First-principles data

At the DFT-r2SCAN level, ScMn2YO6 (#157) shows a formation energy of -3.01 eV/atom.
According to DFT-r2SCAN, NbAlN2 (#194) has a density of 6.50 g/cm³, an energy above competing phases of 89 meV/atom and a cohesive energy of 6.30 eV/atom.
According to r²SCAN+rVV10, IrRuO5 (#129) has a volume of 13.0 Å³/atom.
According to DFT-HSE06, GaAsSe (#62) has a calculated band gap of 1.73 eV.
According to DFT-r2SCAN, MgSiO3 (#70) has a formation energy of -2.87 eV/atom. In experiments on MgSiO3 (Pbca), the formation enthalpy is -1546 kJ/mol (298 K).
According to DFT-r2SCAN, Ti6C (#148) has a volume of 15.8 Å³/atom.
At the DFT-r2SCAN level, BaBiO3 (Pm-3m) shows a mass that the first step gives off as O2 of 2.0 %.
At the r²SCAN+rVV10 level, GeSe (#63) shows a formation energy of -0.21 eV/atom. In the lab, GeSe (Pnma) shows a formation enthalpy of -50.3 kJ/mol (298.15 K).
At the r²SCAN+rVV10 level, SnIr2O6 (Cmmm) shows a density of 10.01 g/cm³, an energy above competing phases of 46 meV/atom, a cohesive energy of 5.24 eV/atom and a states at Fermi level of 0.29 per eV per atom.
At the DFT-r2SCAN level, CrGe3 (#65) shows a formation energy of 0.04 eV/atom.
According to DFT-r2SCAN, MoSc3N5 (#12) has a largest atomic moment of 0.27 μB, a magnetisation of 0.00 T, a size of the spin polarisation at Fermi level of 0.00 % and a lead of parallel spins over the best other order of -5 meV per magnetic atom.
At the r²SCAN+U level, Fe3O4 (#6) shows a density of 5.09 g/cm³ and an energy above competing phases of 10 meV/atom. Measurements on Fe3O4 (inverse spinel, Fd-3m) find a density of 5.197 g/cm³.
At the PBEsol+DMFT at 600 K with a fixed double counting, paramagnetic level, Heusler SnTiPd2 (double counting: fixed, bands: pbesol, kelvin: 600) shows a paramagnet's gap by DMFT of 0.0 eV, a mass enhancement by DMFT of 1.23, an electronic heat capacity coefficient γ by DMFT, per formula unit of 6.2 mJ/(mol K²), a paramagnet's largest lasting local moment along one axis by DMFT of 0.24 μB and a largest instantaneous local moment along one axis by DMFT of 1.64 μB.
At the DFT-r2SCAN level, CuCa2LiSeS2 (#160) shows a shear modulus of 41 GPa and a Young's modulus of 100 GPa.
According to DFT-r2SCAN, MgGeO3 (C2/m) has a shear modulus of 80 GPa and a Young's modulus of 197 GPa.
According to r²SCAN+rVV10, PtY2O5 (#55) has a magnetic moment of 0.00 μB/atom.
According to DFT-r2SCAN, MgB2O4 (C222) has a formation energy of -2.51 eV/atom.
According to DFT-r2SCAN, Ga8PbAs6Te (F-43m) has a bulk modulus of 60 GPa.
At the DFT-r2SCAN level, thortveitite (Sc2Si2O7) (C2/m) shows a density of 3.39 g/cm³, an energy above competing phases of -31 meV/atom and a cohesive energy of 6.83 eV/atom. As measured, it has a density of 3.3 g/cm³ (thortveitite).
According to optB86b-vdW, KBiS (P-3m1) has a formation energy of -0.66 eV/atom.
According to DFT-r2SCAN, Sc2Ba2Te5 (#71) has a volume of 33.9 Å³/atom.
At the DFT-r2SCAN level, In2W2O5 (P21/c) shows a density of 8.53 g/cm³, an energy above competing phases of 35 meV/atom, a cohesive energy of 5.60 eV/atom and a states at Fermi level of 0.31 per eV per atom.
According to DFT-r2SCAN, YInTiO5 (C2/m) has a magnetic moment of 0.00 μB/atom.
According to DFT-r2SCAN, CuNi4SrSi3 (#63) has a volume of 14.2 Å³/atom.